Q: What does r2SCAN+rVV10 give for 2L-TaTe4Cl (remark: this method failed a lab check: work of separation)?
A: The W_sep is 0.317 J/m2.

Task: estimate the r2SCAN+rVV10 result for a Pm-3m FeNi3 (110)/Pm-3m BaSnO3 (110) junction (remark: this method failed a lab check: work of separation).
Answer: ideal work of separation 2.13 J/m2